crystal  space group  case  method  remark  result  experimental value
monoclinic I₅LiZn  Cm  -  r2SCAN  -  atomic volume 44 Å3/atom  -
perovskite HoO₃Ti  -  compare: elements  PBEsol  4f moments left out  PBEsol max. site moment 0.61 μ_B  -
GdCo4B4  P42/nmc  -  r2SCAN  -  modulus of rigidity 113.2 GPa; elastic modulus 293 GPa  -
cubic BiLiPd  F-43m  -  PBEsol  -  phonon contribution to the resistivity at room temperature along the best-conducting axis 13.57 uOhm cm; maximum-to-minimum directional resistivity ratio 1.00; electron-phonon resistivity at 77 K in the Ziman approximation 2.82 uOhm cm; relative temperature coefficient of the electron-phonon resistivity, d(ln ρ)/dT, at room temperature 0.35 % per K; τ_Drude(300 K) 8.1 fs; plasma frequency (PBEsol) 6.67 eV  -
tetragonal Ge₂Mn₂Th  I4/mmm  -  r2SCAN, from the Fermi surface  -  average plasma frequency 2.30 eV  -
TiOF2  Pm  -  r2SCAN  -  formation enthalpy -3.5 eV/atom  -
tetragonal H₂K₅PdSb  P4/mmm  -  HSE06  -  theoretical minimum direct band gap 0.78 eV  -
cubic Au₃SiTl  Pm-3m  -  r2SCAN  -  atomic volume 23 Å3/atom  -
monoclinic BHg₂O₃  C2/m  -  HSE06  -  theoretical E_gap 3.5 eV  -
pyrochlore Hg₂O₇Ta₂  -  -  HSE06  -  theoretical minimum direct band gap 2.68 eV; theoretical band gap including spin-orbit coupling 1.99 eV  band gap = 1.8 eV
orthorhombic Ag₂ClGaS₂  Cmc2₁  -  r2SCAN+rVV10  -  density 4.90 g/cm3; energy relative to the most stable decomposition products 21 meV/atom; cohesion energy 3.42 eV/atom  -
Ca3Au3PbAs2  P-62m  -  r2SCAN  -  density 8.75 g/cm3; energy relative to the most stable decomposition products 33 meV/atom; cohesion energy 3.64 eV/atom; electronic DOS g(E_F) 0.17 per eV per atom  -
monoclinic Br₄Na₂Pd  C2/m  -  r2SCAN+rVV10  -  atomic volume 27 Å3/atom  -
trigonal F₆Na₂Pd  P321  -  r2SCAN  -  formation enthalpy -2.3 eV/atom  -
triclinic BaGa₂Se₆Sn  P1  -  r2SCAN  -  density 5.05 g/cm3; energy relative to the most stable decomposition products 27 meV/atom; cohesion energy 3.61 eV/atom  BaGa2Se6Sn (trigonal, R3): density = 5.253 g/cm³ (153 K, X-ray density)
rhombohedral AgKS₄Y₂  R-3m  -  r2SCAN  -  conduction-band effective mass 0.85 m₀  -